Simulation summary

With r2SCAN+U, we obtain for V₄O₅F₇ [P2₁] an effective hole mass parallel to b of 2.7 mₑ.